DFT results

At the DFT-r2SCAN level, Zn5STe4(1 0 0) [Imm2, #44] (6.3 Å film) shows an IP of 5.61 eV.
At the DFT (LDA) level, a neutral vacancy on the Cd sublattice in Cd3Zn4Se7 [R3, #146] (42-atom cell, from the pure elements) (remark: doubtful: it includes the strain energy of another functional's geometry) shows an E_f of 3.27 eV.
According to DFT-r2SCAN, Hf2ZrRu3Co3Al3 [Imm2] has a Debye characteristic temperature from elastic data of 468.8 K.
According to HISS, VNbO4(0 0 1) [C2/m, #12] (6.2 Å film) (remark: doubtful: this k-mesh is coarse for a metal) has a CBM depth below vacuum of 2.58 eV.
At the DFT-HSE06 level, Sr2MgBi2(1 1 0) [Cmc21, #36] (18.8 Å film) shows an average nearest-neighbor distance of 3.072 Å, a slab thickness between the outermost nuclei of 18.14 Å and a closest atom–atom distance of 2.837 Å.
According to DFT-HSE06, the (010) surface of CsLiPbSe2 [C2/m] (9.0 Å film) has an average nearest-neighbor distance of 2.782 Å, a slab thickness between the outermost nuclei of 7.247 Å and a closest atom–atom distance of 2.485 Å.
At the DFT-r2SCAN level, a neutral Sr vacancy (9-fold site) in Sr6AuN [C2/m] (32-atom cell, from the pure elements) shows an E_f of 1.29 eV.
According to DFT-r2SCAN, Sn on the Mo site (site 2 of 2) in beta-magnesium molybdate (1 in 4) has an a of 10.23 Å, a b-axis length of 9.304 Å, a lattice parameter c of 7.021 Å, an average nearest-neighbor distance at the 4-coordinate dopant site of 1.967 Å and a ΔV_atom/V_atom of -1.364 %.
At the vdW-DF2 level, Pb on the Na site in CsKNa2Te2 [C2/m, #12] (1 in 8) (remark: doubtful: it includes the strain energy of another functional's geometry) shows an energy of substitution of 2.10 eV.
At the DFT-HSE06 level, Rb2VCl3F(1 0 0) [Immm, #71] (4.2 Å film) (remark: not the ground state) shows a surface energy σ of 0.26 J/m2.
According to DFT-PBEsol, a neutral vacancy on the As sublattice (site 5 of 5) in In2Ga2BAs5 [Cm, #8] (50-atom cell, from the pure elements) has an E_f of 1.23 eV.
According to MACE-MPA-0 (machine-learned potential), the (110) surface of NbPt3Al2 [P4/mmm] (8.0 Å film) has a surface energy σ of 1.46 J/m2.